Simulation summary

Calculations on Na$_{2}$MnSnP (P4/nmm, No. 129) with r²SCAN yield a largest atomic moment of 3.75 μB, a magnetisation of 0.00 T, a size of the spin polarisation at Fermi level of 0.0 % and a lead of parallel spins over the best other order of -523 meV per magnetic atom.